Calculated properties

With r2SCAN, we obtain for a (30-32)-oriented Pd1 Tb1 Tl1 surface (P-62m) a work function of 3.64 eV.
With r2SCAN, we obtain for a (010)-oriented O4 Pd1 Ta1 surface (Cmmm) a work function of 6.12 eV.
With r2SCAN+rVV10, we obtain for the (101) surface of OsGe2 (Cmce) a work function of 4.82 eV.
Calculations on a (111)-oriented Co6 Ir1 Rh5 Ta4 surface (I-4m2) with r2SCAN yield a work function of 4.93 eV.